DFT results

* amorphous HfO2 with 6.7×10¹⁴ OH/cm², reaction O-H* + HfCp2Me2 → O-Hf(C5H5)Me2* + CpH (HfCp2Me2 = bis(cyclopentadienyl)dimethylhafnium) at a full inhibitor layer of (dimethylamino)trimethylsilane (bound by SiMe3(NMe2) + H* → SiC3H9* + C2H7N; 2.5 per nm²), 1.19 nm² supercell, gas pressure 10 Pa: transition-state theory on r2SCAN+rVV10 (remark: not checked against measurements; from a constrained structure, not a true saddle; one patch of a glass that a learned potential made; with estimated vibrations) log10 of the site-normalised net rate (s⁻¹) at 150 °C, parallel reactions not considered -24.0, log10 of the site-normalised net rate (s⁻¹) at 250 °C, parallel reactions not considered -19.9, log10 of the site-normalised net rate (s⁻¹) at 350 °C, parallel reactions not considered -17.1
* bare Ru(0001), reaction Ru(EtCp)(dmpd) → C14H19Ru* + H* (by C-H scission; Ru(EtCp)(dmpd) = (2,4-dimethylpentadienyl)(ethylcyclopentadienyl)ruthenium) at a full inhibitor layer of bis(dimethylamino)dimethylsilane (bound by SiMe2(NMe2)2 → SiC6H17N2* + ½ H2; 1.9 per nm²), less one molecule per cell,, 1.57 nm² cell, gas at 10 Pa: transition-state theory on rev-vdW-DF2//r2SCAN+rVV10 (remark: not checked against measurements; an unconfirmed saddle; assumes that the H is carried off; with estimated vibrations) log10 of the site-normalised net rate (s⁻¹) at 150 °C, parallel reactions not considered 4.2, log10 of the site-normalised net rate (s⁻¹) at 250 °C, parallel reactions not considered 4.1, log10 of the site-normalised net rate (s⁻¹) at 350 °C, parallel reactions not considered 4.0
* bare TiN(100), reaction [C2H2N3]* + Ru(tmm)(CO)3 → [C2H2N3]Ru(tmm)(CO)2* + CO (Ru(tmm)(CO)3 = tricarbonyl(trimethylenemethane)ruthenium) at a full inhibitor layer of 1,2,4-triazole (bound by triazole → C2H2N3* + ½ H2; 5.6 per nm²), less one molecule per cell,, 1.78 nm² cell, gas at 10 Pa: transition-state theory on rev-vdW-DF2//r2SCAN+rVV10 (remark: not checked against measurements; its electronic state is in doubt; with estimated vibrations) log10 of the site-normalised net rate (s⁻¹) at 150 °C, parallel reactions not considered -11.8, log10 of the site-normalised net rate (s⁻¹) at 250 °C, parallel reactions not considered -10.0, log10 of the site-normalised net rate (s⁻¹) at 350 °C, parallel reactions not considered -8.7
* bare W(110), reaction Ru(tmm)(CO)3 → C7H5O3Ru* + H* (by C-H scission; Ru(tmm)(CO)3 = tricarbonyl(trimethylenemethane)ruthenium) at a full inhibitor layer of acetylacetone (enol) (bound by Hacac → C5H7O2* + ½ H2; 2.7 per nm²), 1.48 nm² cell, gas at 10 Pa: transition-state theory on optB88-vdW//r2SCAN+rVV10 (remark: not checked against measurements; assumes that the H is carried off; from a constrained structure, not a true saddle; the top may be a constrained point on the way into the layer; with estimated vibrations) log10 of the site-normalised net rate (s⁻¹) at 150 °C, parallel reactions not considered -28.8, log10 of the site-normalised net rate (s⁻¹) at 250 °C, parallel reactions not considered -24.0, log10 of the site-normalised net rate (s⁻¹) at 350 °C, parallel reactions not considered -20.8
* amorphous Al2O3 with 7.2×10¹⁴ OH/cm², reaction O-H* + AlMe2(OiPr) → O-AlMe(OiPr)* + CH4 (AlMe2(OiPr) = isopropoxodimethylaluminium) at a full inhibitor layer of aniline (bound by aniline + OH* → C6H6N* + H2O; 4.5 per nm²), 1.11 nm² supercell, gas pressure 10 Pa: transition-state theory on r2SCAN+rVV10 (remark: not checked against measurements; one patch of a glass that a learned potential made; the slab has a lower form; with estimated vibrations) log10 of the site-normalised net rate (s⁻¹) at 150 °C, parallel reactions not considered -13.3, log10 of the site-normalised net rate (s⁻¹) at 250 °C, parallel reactions not considered -11.7, log10 of the site-normalised net rate (s⁻¹) at 350 °C, parallel reactions not considered -10.6
* SiOCH model surface of methylated a-SiO2 (2.8 Si-CH3/nm², 1.4 OH/nm²), reaction O-H* + TiCl4 → O-TiCl3* + HCl, 1.45 nm² supercell, gas pressure 10 Pa: transition-state theory on ωB97M-V//r2SCAN+rVV10 (remark: r2SCAN+rVV10 missed its lab check on sticking probabilities; one patch of a glass that a learned potential made; the slab may have a lower form) log10 of the site-normalised net rate (s⁻¹) at 150 °C, parallel reactions not considered -0.8, log10 of the site-normalised net rate (s⁻¹) at 250 °C, parallel reactions not considered -0.7, log10 of the site-normalised net rate (s⁻¹) at 350 °C, parallel reactions not considered -0.6, log10 of the site-normalised net rate (s⁻¹) at 450 °C, parallel reactions not considered -0.5
* amorphous Si3N4 with surface densities of 4.3 NH2 and 4.3 NH per nm², reaction Ru(tmm)(CO)3 → Ru(tmm)(CO)2* + CO (Ru(tmm)(CO)3 = tricarbonyl(trimethylenemethane)ruthenium) at a full inhibitor layer of butylamine (bound by BuNH2 → C4H11N*; 1.7 per nm²), 1.16 nm² supercell, gas pressure 10 Pa: transition-state theory on rev-vdW-DF2//r2SCAN+rVV10 (remark: not checked against measurements; an unconfirmed saddle; its edge-sharing tetrahedra may be unusually reactive; one patch of a glass that a learned potential made; the reference layer relaxed to a lower form; the slab has a lower form; with estimated vibrations) log10 of the site-normalised net rate (s⁻¹) at 150 °C, parallel reactions not considered -15.1, log10 of the site-normalised net rate (s⁻¹) at 250 °C, parallel reactions not considered -12.3, log10 of the site-normalised net rate (s⁻¹) at 350 °C, parallel reactions not considered -10.3
* bare Cu(111), reaction [C2H5O]* + Hf(MeCp)2Me(OMe) → Me* + [C2H5O]Hf(MeCp)2(OMe) (Hf(MeCp)2Me(OMe) = methoxo(methyl)bis(methylcyclopentadienyl)hafnium) at a full inhibitor layer of ethanol (bound by EtOH → C2H5O* + ½ H2; 4.7 per nm²), 1.48 nm² cell, gas at 10 Pa: transition-state theory on optB88-vdW//r2SCAN+rVV10 (remark: not checked against measurements; an unconfirmed saddle; the separated products may be too high; with estimated vibrations) log10 of the site-normalised net rate (s⁻¹) at 150 °C, parallel reactions not considered -8.2, log10 of the site-normalised net rate (s⁻¹) at 250 °C, parallel reactions not considered -7.1, log10 of the site-normalised net rate (s⁻¹) at 350 °C, parallel reactions not considered -6.3